compound	case	functional	remark	result
α-cristobalite SiO2(101) with 4.9 Q³ silanols/nm²	N atom (in C2H7AlN; bonded to 2 H and Al; accepting an H bond from O) of the adsorbed product of the step O-AlEt2* + NH3 → O-AlEt(NH2)* + C2H6 (earlier: AlEt3 monomer binds at O-H and loses Et as C2H6), coverage 0.61 × 10¹⁴ cm⁻²	r2SCAN+rVV10	the product may have lower forms	d(N–H) 1.01 Å; d(N–Al) 1.85 Å; H···A contact length of the accepted hydrogen bond (D = O) 1.62 Å; height above the topmost non-hydrogen atom of the adsorbate-free surface 1.3 Å
NH2/NH-terminated β-Si3N4(0001) with 6.0 NH2 nm⁻² and 6.0 NH nm⁻²	surface N atom (bonded to 2 H and Si, and to Ga of the adsorbate; donating an H bond to N; level with the adsorbate-free surface's top heavy atom) beside the adsorbed product of the step N-H* + GaEt3 → N-GaEt2* + C2H6, coverage 0.67 × 10¹⁴ cm⁻²	r2SCAN+rVV10	the product may have lower forms	d(N–H) 1.02 Å; d(N–Si) 1.77 Å; N–Ga bond length to the adsorbate 2.11 Å; H···N distance of the donated hydrogen bond 2.02 Å
Si(100)-(2×1), with one Cl on each dimer atom	N atom (bonded to H and 2 C) of intact adsorbed imidazole, coverage 0.85 per nm²	r2SCAN+rVV10	a bond of the surface opens	d(N–H) 1.01 Å; smallest bonded N–C distance 1.33 Å; max. N-C bond distance 1.38 Å; height above the topmost non-hydrogen atom of the adsorbate-free surface 1.4 Å
Ru(0001) slab with H adatoms in threefold fcc sites at full monolayer coverage	N atom (in NH3; bonded to 3 H, and to Ru of the surface) of reacted NH2 (turned into NH3 (with H from the slab, on Ru)), coverage 0.99 × 10¹⁴ cm⁻²	r2SCAN+rVV10	other products may be lower	d(N–H) 1.02 Å; N–Ru(surf) bond length 2.26 Å; height above the topmost non-hydrogen atom of the adsorbate-free surface 2.3 Å